Calculated properties

La2ScIr4Ga3 in C222, Ba substituting for La, 1 in 6 / r²SCAN+SOC / energy of substitution: 1.39 eV